{"compound": "amorphous Al2O3 with 7.2 OH per nm²", "system": "O atom (bonded to C, and to Al of the surface) of intact adsorbed acetic acid, coverage 0.90 per nm²", "method": "PBEsol ΔSCF on r2SCAN+rVV10 geometries", "remark": "not checked against measurements; one small patch, and a learned potential made the glass; the surface is metastable, as it has a lower form", "O 1s core-level shift with respect to C-bound O in gaseous AcOH [eV]": -0.13}
{"compound": "low-density non-crystalline InGaZnO4 (mass density 4.75 g/cm³)", "system": "Ga atom (neighbours O at 1.82, 1.83, 1.86 and 1.92 Å; nearest metal In at 2.97 Å; 4.2 Å from the defect) at an O vacancy (charge +1; the missing O was bonded to 1 In, 1 Ga and 1 Zn; nearest metals In at 1.7 Å, Zn at 1.9 Å, Ga at 2.7 Å, Zn at 2.9 Å and Zn at 3.6 Å)", "method": "r²SCAN", "remark": "a learned potential made the glass; this form is never the stable one in HSE06", "s-projected atomic spin population (PAW sphere) [electrons]": 0.004, "p-orbital spin population in the atom's PAW sphere [electrons]": 0.004, "d-orbital spin population in the atom's PAW sphere [electrons]": 0.001}